Compound & Space group & Case & Method & Remark & Result \\
\hline
CrMnAl$_{2}$ & - & film with its surfaces parallel to the (110) planes, thickness ~10 Å, Cd replacing the outermost Al atoms & r2SCAN & - & calculated VBM–CBM gap 0.00 eV \\
LaY$_{2}$Sc$_{3}$O$_{9}$ & Cm & - & PBEsol & - & ΔE$_{f}$ -3.54 eV per atom \\
RhAl$_{3}$ & P4$_{2}$/mnm & Ga substituting for Al (2-fold site), substitution level 1/24 & r²SCAN+rVV10 & - & density of states within about 0.4 eV of the Fermi energy 0.199 states/eV per atom \\
Hf$_{6}$GeAs$_{2}$ & P31m & neutral As vacancy, 27-atom supercell, elemental reference states & PBEsol & - & E$_{f}$ 4.10 eV \\
La2YLuO4Te2 & Amm2 & - & HSE06 & - & bulk elastic modulus 79 GPa \\
Pd$_{8}$InGa$_{2}$ & Immm & (001) face, slab thickness = 12.1 Å & PET-OMAD-S (machine-learned potential) & - & E$_{surf}$ 1.61 J m-2 \\
TiV$_{5}$Sb$_{2}$ & P$\bar{4}$m2 & neutral vanadium vacancy (site 1 of 2), 32 atoms/cell & PBEsol & - & density of states within about 0.4 eV of the Fermi energy 1.084 states/eV per atom \\
Cd$_{4}$Zn$_{4}$S$_{3}$Se$_{5}$ & P3m1 & - & MS-B86bl & doubtful: it includes the strain energy of another functional's geometry & ΔE$_{f}$ -0.58 eV per atom \\
MgLa$_{2}$InN & P4/mmm & neutral In self-interstitial, 30-atom supercell, elemental reference states & vdW-DF3-opt2 & doubtful: it includes the strain energy of another functional's geometry & E$_{f}$ 2.06 eV \\
BiTeCl & P63mc & sheet, 3 layers & PBEsol & doubtful & electron affinity 4.15 eV \\
ScFe2GeC & Cmcm & - & SevenNet-l3i5 (machine-learned potential) & - & ΔE$_{f}$ -0.42 eV per atom \\
ordered Ba$_{0.5}$Ca$_{0.5}$Pd$_{5}$ & Pmmm & neutral Pd vacancy (site 4 of 5), 24 atoms/cell & BLYP & - & density of states within about 0.4 eV of the Fermi energy 0.878 states/eV per atom \\
Co$_{2}$NiCu & I$\bar{4}$m2 & - & OFR2 & doubtful: it includes the strain energy of another functional's geometry & ΔE$_{f}$ 0.09 eV per atom \\
Ga$_{2}$BN$_{3}$ & Amm2 & - & RPA@r²SCAN & doubtful: the cell and its end members may not have kept one structure & ΔE$_{mix}$ vs. P$\bar{6}$m2 BN and P$\bar{6}$m2 GaN 81.81 meV atom⁻¹ \\
Mg3BN3 & P4/mmm & Be substituting for B, 1 in 8 & SOGGA & doubtful & total magnetization of the cell 0.000 μ_B; largest local spin magnetic moment μ$_{spin}$ 0.000 μ_B \\
orthorhombic CoSe2 & Pnnm & (010) surface, 14.3 Å film & BEEF-vdW & - & density of states within about 0.2 eV of the Fermi energy 0.549 states/eV per atom \\
A15 Nb$_{3}$Pt & Pm$\bar{3}$n & Pd substituting for Nb, substitution level 1/24 & r2SCAN & - & energy of substitution -0.13 eV \\
Ta$_{5}$W$_{4}$Pd & P4/mmm & (110) face, slab thickness = 9.1 Å & r2SCAN & - & E$_{surf}$ 2.82 J m-2 \\
MgFeF$_{4}$ & C2/c & - & PET-OMat-S (machine-learned potential) & - & lowest zone-center optical phonon frequency (negative if imaginary) 127.8 1/cm \\
MgCdZn$_{4}$O$_{6}$ & Pm & neutral O vacancy (site 6 of 6), 24-atom supercell, elemental reference states & mBEEF & doubtful: it includes the strain energy of another functional's geometry & E$_{f}$ 3.46 eV \\
Zr6C5 & C2/m & (110) surface, 9.5 Å film & LDA & doubtful: it includes the strain energy of another functional's geometry & E$_{surf}$ 2.77 J m-2 \\
Ag$_{5}$In$_{3}$ & P3m1 & neutral Ag vacancy (site 2 of 5), Ag-rich limit, 32-atom supercell & HSE06 & doubtful: it includes the strain energy of another functional's geometry & E$_{f}$ 0.69 eV \\
Au$_{2}$Cu & I4/mmm & (001) face, slab thickness = 5.7 Å & r²SCAN+rVV10 & - & density of states within about 0.2 eV of the Fermi energy 0.272 states/eV per atom \\
Cs$_{2}$PbTe$_{2}$ & C2/c & Ag substituting for Pb, substitution level 1/6 & AM05 & - & total magnetization of the cell 0.982 μ_B; largest local spin magnetic moment μ$_{spin}$ 0.050 μ_B \\